DFT results

Y2InCu3O6 (C2/m) / PBEsol / calculated direct band gap 1.910 eV
BiGaO3 (R3c) / evGW@r²SCAN / calculated direct band gap 4.658 eV